| formula | symmetry | case | functional | remark | result |
|---|---|---|---|---|---|
| CsRbTeI6 | F-43m | uniaxially strained by +4.5% along [001], zero transverse strain | DFT-PBE | - | strain energy per atom 3.000 meV/atom; stress along the uniaxial loading direction (positive for tension) 0.436 GPa |
| Hg3AsSe4I | - | two-dimensional structure, +0.5% equibiaxial in-plane strain | SevenNet-l3i5 (machine-learned potential) | - | strain energy per atom 0.194 meV/atom; average in-plane stress σ_2D (+ tensile, − compressive) 0.106 N/m |
| Na3OCl | Pm-3m | biaxially strained by +2% in the (111) plane, cell otherwise fixed | PET-OMAD-S (machine-learned potential) | - | strain energy per atom 3.456 meV/atom; average in-plane stress (tensile positive) 1.483 GPa |
| VFeP2S6 | C2 | +2% biaxial strain in the (001) plane, other dimensions held | DFT-HSE06 | doubtful: it includes the strain energy of another functional's geometry | strain energy per atom 4.629 meV/atom |
| Y2ScNbO7 | Cm | -1.2% biaxial strain in the (010) plane | PET-OMAD-S (machine-learned potential) | - | strain energy per atom 2.270 meV/atom; average in-plane stress (tensile positive) -1.971 GPa |
| LaMnZn2 | P4/mmm | -3% uniaxial strain along [100] | CHGNet 0.3.0 (machine-learned potential) | - | strain energy per atom 1.602 meV/atom; stress along the uniaxial loading direction (positive for tension) -0.838 GPa |
| Ge2SSe | Pmn21 | biaxially strained by +2.4% in the (010) plane, cell otherwise fixed | rev-vdW-DF2 | - | strain energy per atom 6.908 meV/atom; average in-plane stress (tensile positive) 2.082 GPa |
| wurtzite ZnSe | P63mc | +1.5% biaxial strain in the (0001) plane | rSCAN | - | strain energy per atom 3.731 meV/atom; average in-plane stress (tensile positive) 1.973 GPa |
| SiGe | I-4m2 | +2% axial strain in the [110] direction | MACE-MPA-0 (machine-learned potential) | - | strain energy per atom 2.310 meV/atom; stress along the uniaxial loading direction (positive for tension) 1.732 GPa |
| NbTi3O8 | C222 | (001)-plane biaxial strain: -0.5% | MACE-MPA-0 (machine-learned potential) | - | strain energy per atom 0.354 meV/atom; average in-plane stress (tensile positive) -0.925 GPa |
| AuInSn3 | Cc | (100)-plane biaxial strain: -0.5% | revPBE | doubtful | strain energy per atom 0.251 meV/atom |
| lithium hydroxide | P4/nmm | -0.8% axial strain in the [110] direction | PET-MAD-S 1.6+D3(BJ) (machine-learned potential) | - | strain energy per atom 0.142 meV/atom; stress along the uniaxial loading direction (positive for tension) -0.687 GPa |
| monoclinic sodium carbonate | - | (001)-plane biaxial strain: -1.5% | DFT-r2SCAN | - | strain energy per atom 2.075 meV/atom; average in-plane stress (tensile positive) -2.025 GPa |
| Ta3VO10 | Amm2 | +0.75% biaxial strain in the (100) plane | PET-MAD-S 1.6 (machine-learned potential) | - | strain energy per atom 1.328 meV/atom; average in-plane stress (tensile positive) 1.726 GPa |
| Mo2S3Se | R3m | (0001)-plane biaxial strain: -3% | GFN1-xTB (tight binding) | doubtful: it relaxed to a cell whose proportions differ from the given one's by over 8% | strain energy per atom 19.46 meV/atom; average in-plane stress (tensile positive) -5.998 GPa |
| OsAl2 | I4/mmm | +1.6% biaxial strain in the (001) plane | DFT-r2SCAN | - | strain energy per atom 8.664 meV/atom; average in-plane stress (tensile positive) 6.140 GPa |
| CoNi3Si8 | Pm-3m | [001]–[110] shear strain: +4.5% | DFT-PBE | - | strain energy per atom 8.199 meV/atom; shear stress σ_s 4.389 GPa |
| SnSi3 | P3m1 | +3.6% axial strain in the [1-100] direction | DFT-r2SCAN | - | strain energy per atom 12.45 meV/atom; stress along the uniaxial loading direction (positive for tension) 4.679 GPa |
| TaW4CN4 | P-6m2 | (0001)-plane biaxial strain: +3% | DFT-PBE | - | strain energy per atom 37.37 meV/atom; average in-plane stress (tensile positive) 18.37 GPa |
| Si3As3N | P63/m | biaxially strained by +3% in the (0001) plane, cell otherwise fixed | DFT-PBEsol | - | strain energy per atom 17.67 meV/atom; average in-plane stress (tensile positive) 4.491 GPa |
| Ag2CuIn | P3m1 | (0001)-plane biaxial strain: +1.5% | DFT-PBEsol | - | strain energy per atom 2.726 meV/atom; average in-plane stress (tensile positive) 1.883 GPa |
| zincblende cadmium telluride | F-43m | [110]–[001] shear strain: +4.5% | SevenNet-0 (machine-learned potential) | - | strain energy per atom 3.146 meV/atom; shear stress σ_s 0.611 GPa |
| Sn2GeSi2 | R3m | (0001)-plane biaxial strain: +1% | PET-MAD-S 1.6 (machine-learned potential) | - | strain energy per atom 1.899 meV/atom; average in-plane stress (tensile positive) 1.153 GPa |
| rocksalt scandium nitride | Fm-3m | (001)-plane biaxial strain: +1.5% | DFT-PBE | - | strain energy per atom 6.492 meV/atom; average in-plane stress (tensile positive) 5.902 GPa |
| Ba2ZrTiO6 | P4/mmm | +1% uniaxial strain along [001] | PET-OMat-S (machine-learned potential) | - | strain energy per atom 1.026 meV/atom; stress along the uniaxial loading direction (positive for tension) 2.283 GPa |
| SnGe3 | R3m | -1% biaxial strain in the (11-20) plane | GFN1-xTB (tight binding) | - | strain energy per atom 1.810 meV/atom; average in-plane stress (tensile positive) -1.055 GPa |
| W2MoSi6 | C222 | +0.75% axial strain in the [100] direction | PET-OMAD-S (machine-learned potential) | - | strain energy per atom 0.790 meV/atom; stress along the uniaxial loading direction (positive for tension) 2.529 GPa |
| Be2Zn3S4Se | R3m | +2.4% uniaxial strain along [11-20], other dimensions held | PET-MAD-S 1.6 (machine-learned potential) | - | strain energy per atom 4.168 meV/atom; stress along the uniaxial loading direction (positive for tension) 3.022 GPa |
| Zr5TiN6 | Pmmm | (001)-plane biaxial strain: -1% | PET-OMat-S (machine-learned potential) | - | strain energy per atom 3.299 meV/atom; average in-plane stress (tensile positive) -4.559 GPa |
| SiGe5N8 | Pm | (001)-plane biaxial strain: +1.5% | DFT-PBEsol | - | strain energy per atom 5.840 meV/atom; average in-plane stress (tensile positive) 5.252 GPa |
| SnSi3Ge4 | P-43m | (001)-plane biaxial strain: -1% | DFT-PBE | - | strain energy per atom 1.894 meV/atom; average in-plane stress (tensile positive) -1.285 GPa |
| Ni2PAs | P-6m2 | +3% biaxial strain in the (0001) plane, other dimensions held | PET-OMAD-S (machine-learned potential) | - | strain energy per atom 24.11 meV/atom; average in-plane stress (tensile positive) 9.177 GPa |